Calculated properties

Calculations on a PKA on the Al sublattice of Al2O3 (corundum structure, bonded to 6 O, 190-atom cell at 0 K, kicked about 3° off [0001], 46° from pointing at a bonded neighbour, on a line that passes 0.1 Å from the Al atom 2.6 Å ahead, one trajectory after a recoil of 27.1 eV) with r2SCAN molecular dynamics yield a kinetic energy of the struck atom (at 36.84 fs) of 0.53 eV, a kinetic energy of the struck atom (at 55.76 fs) of 2.37 eV, a kinetic energy of the struck atom (at 81.05 fs) of 0.04 eV, a kinetic energy of the struck atom (at 120.96 fs) of 0.30 eV, a kinetic energy of the struck atom (at 180.96 fs) of 0.21 eV and a kinetic energy of the struck atom (at 270.96 fs) of 0.09 eV.

With r2SCAN molecular dynamics, we obtain for a recoiling O atom in MgO [Fm-3m] (bonded to 6 Mg, 184-atom cell at 0 K, kicked along [0.59 -0.85 -1], 46° from pointing at a bonded neighbour, on a line that passes 0.8 Å from the Mg atom 3.5 Å ahead, one trajectory after a recoil of 35.7 eV) a kinetic energy of the struck atom (at 2.71 fs) of 33.69 eV, a kinetic energy of the struck atom (at 3.8 fs) of 31.81 eV, a kinetic energy of the struck atom (at 5.48 fs) of 28.23 eV, a kinetic energy of the struck atom (at 8.47 fs) of 22.45 eV, a kinetic energy of the struck atom (at 12.52 fs) of 17.07 eV and a kinetic energy of the struck atom (at 18.33 fs) of 6.28 eV.

With r2SCAN molecular dynamics, we obtain for a PKA on the O sublattice of SiO2 (α-quartz structure, bonded to 2 Si, 180-atom cell at 0 K, kicked about 3° off [0001], 68° from pointing at a bonded neighbour, on a line that passes 1.2 Å from the O atom 3.0 Å ahead, one trajectory after a recoil of 14.3 eV) a kinetic energy of the struck atom (at 27.98 fs) of 1.00 eV, a kinetic energy of the struck atom (at 41.48 fs) of 0.26 eV, a kinetic energy of the struck atom (at 63.83 fs) of 0.46 eV, a kinetic energy of the struck atom (at 93.43 fs) of 0.28 eV, a kinetic energy of the struck atom (at 138.43 fs) of 0.09 eV and a kinetic energy of the struck atom (at 209.68 fs) of 0.06 eV.

Calculations on a PKA on the Si sublattice of Si [Fd-3m, cubic] (bonded to 4 Si, 144-atom cell at 0 K, kicked about 3° off [110], 37° from pointing at a bonded neighbour, on a line that passes 0.2 Å from the Si atom 3.8 Å ahead, one trajectory after a recoil of 14.3 eV) with r2SCAN molecular dynamics yield a kinetic energy of the struck atom (at 38.33 fs) of 3.28 eV, a kinetic energy of the struck atom (at 57.59 fs) of 1.37 eV and a kinetic energy of the struck atom (at 85.37 fs) of 0.17 eV.

Calculations on a PKA on the Hf sublattice of HfO2 (monoclinic baddeleyite structure, axes a < b < c, β = 99°, bonded to 7 O, 192-atom cell at 0 K, kicked along [1 0.27 -0.19], 39° from pointing at a bonded neighbour, on a line that passes 0.9 Å from the O atom 4.3 Å ahead, one trajectory after a recoil of 11.9 eV) with r2SCAN molecular dynamics (remark: may be off, as a trajectory didn't conserve energy well) yield a kinetic energy of the struck atom (at 8.04 fs) of 10.84 eV, a kinetic energy of the struck atom (at 14.78 fs) of 8.67 eV, a kinetic energy of the struck atom (at 18.45 fs) of 7.48 eV, a kinetic energy of the struck atom (at 29.7 fs) of 4.73 eV, a kinetic energy of the struck atom (at 40.95 fs) of 2.59 eV and a kinetic energy of the struck atom (at 63.45 fs) of 1.04 eV.

Calculations on a PKA on the Al sublattice of AlN [P63mc, hexagonal] (wurtzite structure, bonded to 4 N, 192-atom cell at 0 K, kicked about 3° off [11-20], 33° from pointing at a bonded neighbour, on a line that passes 0.2 Å from the Al atom 3.1 Å ahead, one trajectory after a recoil of 61.6 eV) with r2SCAN molecular dynamics yield a kinetic energy of the struck atom (at 35.64 fs) of 0.28 eV, a kinetic energy of the struck atom (at 53.53 fs) of 0.94 eV, a kinetic energy of the struck atom (at 80.51 fs) of 1.23 eV, a kinetic energy of the struck atom (at 120.18 fs) of 3.60 eV, a kinetic energy of the struck atom (at 179.93 fs) of 0.69 eV and a kinetic energy of the struck atom (at 269.91 fs) of 0.69 eV.

With r2SCAN molecular dynamics, we obtain for a PKA on the Ge sublattice of SiGe [F-43m, cubic] (bonded to 4 Si, 144-atom cell at 0 K, kicked along [1 0.08 0.09], 55° from pointing at a bonded neighbour, on a line that passes 1.4 Å from the Si atom 4.4 Å ahead, one trajectory after a recoil of 20.6 eV) a kinetic energy of the struck atom (at 59.36 fs) of 5.26 eV, a kinetic energy of the struck atom (at 88.63 fs) of 0.10 eV, a kinetic energy of the struck atom (at 132.4 fs) of 0.09 eV, a kinetic energy of the struck atom (at 196.99 fs) of 0.29 eV, a kinetic energy of the struck atom (at 297.48 fs) of 0.22 eV and a kinetic energy of the struck atom (at 446.68 fs) of 0.13 eV.